r²SCAN run on cubic carbon [Fd-3m], uniaxial tension along [100] superimposed on a constant hydrostatic pressure of 4 GPa, other stress components relaxed, stress and strain relative to the hydrostatic state finished: lateral strain ε_lat parallel to [010] at 1% axial extension = -0.1 %, lateral strain ε_lat parallel to [010] at 2.5% axial extension = -0.2 %, lateral strain ε_lat parallel to [010] at 5% axial extension = -0.4 %, lateral strain ε_lat parallel to [010] at 7.5% axial extension = -0.5 %, lateral strain ε_lat parallel to [010] at 10% axial extension = -0.6 %, lateral strain ε_lat parallel to [010] at 12.5% axial extension = -0.5 %
HSE06 on r²SCAN+rVV10 geometries run on layered hexagonal (held flat) Ga0.75Sc0.25N with Y on 8.33% of the cation sites, stress-free, one quasi-random Ga32Sc12Y4N48 cell (remark: not checked against measurements) finished: relative energy with respect to the wurtzite phase = 226.1 meV per formula unit
PBEsol ΔSCF on r²SCAN+rVV10 geometries run on Ir(111), with a quarter layer of O in fcc hollows (2×2), O atom (bonded to C, and to Ir of the surface) of intact adsorbed hexafluoroacetylacetone (enol), coverage 0.98 per nm² (remark: not checked against measurements; a bond of the surface opens) finished: core-level O 1s binding-energy shift (relative to O bonded to C in gaseous Hhfac, after adding the adsorbate-free surface's work function) = -1.80 eV
r²SCAN run on ZrSi (CrB-type) (001) plane, no roughness or adsorbates, (1×1) surface cell (remark: not checked against measurements) finished: fraction of electrons reflected into a different band = 0.13